First-principles data

compound  case  functional  remark  Zn 2p3/2 binding energy shift relative to the substrate peak [eV]
hydroxylated (0001) surface of wurtzite ZnO with 5.6 bridging OH groups per nm²  surface Zn atom (bonded to 5 O; 1.1 Å below the adsorbate-free surface's top heavy atom; one of 2 alike) beside intact adsorbed SiMe3(NMe2), adsorbate coverage of 0.92 per nm²  HSE06 ΔSCF on r²SCAN+rVV10 geometries  its lab check passed, but had no case like this; the slab has an unscreened polarization field; the slab's own field lowers the top's lines by roughly 0.2 eV against the substrate's; a bond of the surface opens  0.22